Calculated properties

HfSSe/Mo₀.₅W₀.₅Te₂ van der Waals heterostructure by r2SCAN+rVV10 with HSE06 band edges (remark: unreliable, as it has next to no gap; this method failed a lab check: barrier for holes) → valence band discontinuity ΔEv (positive if higher in the bottom layer) 1.18 eV
SiH/PtTeSe van der Waals heterostructure by r2SCAN+rVV10 with HSE06 band edges (remark: this method failed a lab check: barrier for holes) → valence band discontinuity ΔEv (positive if higher in the bottom layer) -0.0961 eV
SiH/PbI₂ van der Waals heterostructure by r2SCAN+rVV10 with HSE06 band edges (remark: this method failed a lab check: barrier for holes) → valence band discontinuity ΔEv (positive if higher in the bottom layer) -1.23 eV
ZrS2 on PtS2 by r2SCAN+rVV10 with HSE06 band edges (remark: this method failed a lab check: barrier for holes) → valence band discontinuity ΔEv (positive if higher in the bottom layer) 0.0711 eV
HfSe₂/WTe₂ van der Waals heterostructure by r2SCAN+rVV10 with HSE06 band edges (remark: unreliable, as it has next to no gap; this method failed a lab check: barrier for holes) → valence band discontinuity ΔEv (positive if higher in the bottom layer) 1.06 eV
GaS on GaSe by r2SCAN+rVV10 with HSE06 band edges (remark: this method failed a lab check: barrier for holes) → valence band discontinuity ΔEv (positive if higher in the bottom layer) 0.503 eV
SnS/arsenene van der Waals heterostructure by r2SCAN+rVV10 with HSE06 band edges (remark: this method failed a lab check: barrier for holes) → valence band discontinuity ΔEv (positive if higher in the bottom layer) -0.532 eV